r²SCAN+U predicts that Mn8La7CaO24 [Pm] has a calculated Eg of 0.0 eV.

r²SCAN+rVV10 predicts that AuPdTe3 [P21/m] has an E_form of -0.1 eV atom⁻¹.

r2SCAN gives In3Fe2Y12 [I4/mmm] a per-atom electron population of the occupied In(5p) states of 2.7 and an In 5p-band center vs. EF (occupied states) of -1.70 eV.

r²SCAN+rVV10 predicts that ZnKSbSe3 [P21/m] has a Vzz at the K nucleus of -0.51 ×10²¹ V/m², a K quadrupolar asymmetry parameter ηQ of 0.08, a magnitude of e²qQ/h at the K site of 0.748 MHz, a maximum potassium nuclear quadrupole resonance (NQR) frequency of 0.374 MHz, a Vzz at the Zn nucleus of 0.88 ×10²¹ V/m² and a Zn quadrupolar asymmetry parameter ηQ of 0.67.